First-principles data

NH2 on clean α-Al2O3(0001), coverage 0.73 × 10¹⁴ cm⁻², molecular state | r²SCAN+rVV10 | shortest adsorbate–surface N–Al distance 1.90 Å | largest-magnitude change in N-H bond length on adsorption (signed) -0.010 Å
interstitial O in non-crystalline In-Zn oxide of metal ratio In:Zn = 1:3, at a site where it rests at charge 0 as a peroxide ion, with O bonded to Zn at 2.00 Å, Zn at 2.08 Å, Zn at 2.22 Å, and O bonded to Zn at 2.04 Å, In at 2.13 Å, Zn at 2.13 Å | HSE06 (relaxed in HSE06) (remark: a learned potential made the glass; not checked against measurements, and a related check on crystals missed; one site in one model; a lower form of another sort isn't counted) | (1−/0) defect level below the bottom of the conduction band 0.34 eV | (2−/1−) defect level below the bottom of the conduction band 0.84 eV | acceptor ionization energy (1−/0) 1.64 eV | (2−/1−) defect level above the top of the valence band 1.14 eV
GaN (P63mc) with Zn on 6.25% of the Ga sites (2.7×10²¹ cm⁻³), periodic array of neutral dopants, at the undoped r2SCAN lattice, no spin-orbit coupling | DFT (r2SCAN) (remark: the same calculation in HSE06 missed its lab check) | Burstein–Moss shift ΔEBM (undoped host, rigid bands, same hole concentration) 0.492 eV | rigid-band optical mass of the undoped host at the same hole density 1.44 m₀ | unscreened ħω_p (undoped host, rigid bands, same hole concentration) 1.62 eV
the gas-phase dissociative ionization e⁻ + SiOCl(OH) → SiCl(OH) + O⁺ + 2 e⁻ | r²SCAN-D4//ωB97X-D3(BJ) (remark: not checked against measurements) | thermochemical threshold at 0 K 19.39 eV
m-ZrO2(-111) with 4.5 bridging OH nm⁻², after Cl substitution of 0.8 OH nm⁻², cell area 1.33 nm² | r²SCAN+rVV10 | E_HOMO of the slab's top half (vs. vacuum level) -6.76 eV | conduction band minimum of the slab's upper half relative to vacuum -2.44 eV
polar orthorhombic (Pca21) Hf0.5Zr0.5O2 with Ce on 6.25% of the cation sites, (111) film at +3% biaxial strain, one quasi-random Hf15Zr15Ce2O64 cell | DFT (r2SCAN) (remark: not checked against measurements) | calculated bandgap energy (counting any defect levels) 2.26 eV
amorphous Ta2O5 with 4.7 OH per nm², methoxo(methyl)bis(methylcyclopentadienyl)hafnium adsorbed, 1.27 nm² cell | transition-state theory on optB88-vdW//r²SCAN+rVV10 (remark: not checked against measurements; one patch of a glass that a learned potential made; the adsorbed molecule has a nearly broken bond; the slab has a lower form) | Arrhenius Ea for molecular desorption at 250 °C 1.89 eV | log10 of the molecular desorption rate constant in s⁻¹ at 150 °C -0.8 | log10 of the molecular desorption rate constant in s⁻¹ at 250 °C 3.5 | log10 of the molecular desorption rate constant in s⁻¹ at 350 °C 6.5 | log10 of the molecular desorption rate constant in s⁻¹ at 450 °C 8.5
gas-phase abstraction reaction of H atoms with VCl4 to give VCl3 and HCl | ωB97M-V//ωB97X-D3(BJ) (remark: this method missed its lab check on activation energies) | 298 K activation enthalpy for the triplet channel measured from the separated-reactant asymptote 14.1 kJ mol⁻¹
bare W(110) surface, reaction Hf(OtBu)4 → C16H35HfO4* + H* (by C-H scission; Hf(OtBu)4 = tetrakis(tert-butoxo)hafnium) at a full inhibitor layer of pyridine (bound by pyridine → C5H4N* + ½ H2; 4.7 per nm²), supercell area of 1.48 nm² | rev-vdW-DF2//r²SCAN+rVV10 (remark: not checked against measurements; the inhibitors move aside, over an unknown barrier) | saddle-point energy relative to the isolated reactants 2.41 eV | activation barrier relative to the adsorbed state 3.19 eV | ETS(inhibited) − ETS(uninhibited), each at its best site 4.63 eV | reaction energy from the separated reactants to the adsorbed products 1.97 eV
gas-phase reaction GaCl(NMe2)2 → Ga(NMe2)2 + Cl | ωB97M(2)//PBE0-D3(BJ) (remark: not checked against measurements) | BDE_298 444.1 kJ mol⁻¹
gas-phase dissociation MgHEt → MgH + C2H5 | B2GP-PLYP-D3(BJ)//ωB97X-D3(BJ) (remark: not checked against measurements) | BDE at 0 K 2.34 eV
SiBr2I2 on Si-terminated TaSi2(10-12) | optB88-vdW//rev-vdW-DF2 (remark: the same calculation in rev-vdW-DF2 missed its lab check) | adsorption energy (negative values indicate binding) -0.73 eV | E_f (vs. HBr(g), SiH4(g), HI(g), H2(g)) -3.63 eV